First-principles data

Calculations on the gas-phase insertion reaction of SiCl2 with IrH(CO)4 giving Ir(SiHCl2)(CO)4 with ωB97X-D3(BJ) yield a Hirshfeld charge of the iridium atom in the product of -0.03 e and a Hirshfeld charge of the silicon atom in the product of 0.21 e.
Calculations on the gas-phase oxidative addition Ir(hfac)(CO) + CH3CH2I → Ir(C2H5)(hfac)I(CO) (hfac: hexafluoroacetylacetonate) with ωB97X-D3(BJ) yield a Hirshfeld charge of the iridium atom in the product of 0.27 e.